DFT results

compound & system & method & remark & result \\
\hline
α-cristobalite SiO2(101) with 4.9 single silanols per nm² & reaction O-AlMeCl* + H2O2 → O-AlCl(OOH)* + CH4 (co-reactant's ligand exchange; following O-H* + AlMe2Cl → O-AlMeCl* + CH4; the grafted Al is bonded to one O and one OH of the surface), 1.63 nm² cell & transition-state theory on RPBE//r²SCAN+rVV10 & r2SCAN+rVV10 missed its lab check on barriers & log10(k/s⁻¹) from the adsorbed state at 300 °C 4.7; log10(k/s⁻¹) from the adsorbed state at 400 °C 5.8 \\
β-Si3N4(0001) with 6.0 F and 6.0 NH per nm² & ligand transfer F* + Ga(NMe2)3 → NMe2* + GaF(NMe2)2, which hands NMe2 to a top Si atom (originally bonded to 3 N and 1 F), 1.50 nm² cell & transition-state theory on rev-vdW-DF2//r²SCAN+rVV10 & r2SCAN+rVV10 missed its lab check on barriers & log10(k/s⁻¹) from the adsorbed state at 150 °C -2.8; log10(k/s⁻¹) from the adsorbed state at 250 °C -0.1; log10(k/s⁻¹) from the adsorbed state at 350 °C 1.6 \\